DFT results

r2SCAN run on CaScO(BO3) (Pnma) finished: pressure derivative of the band gap = 36.4 meV/GPa, calculated bandgap volume deformation potential α_V = -4.37 eV, calculated change in the smallest direct energy gap per unit volumetric strain = -4.37 eV, bulk modulus B = 120 GPa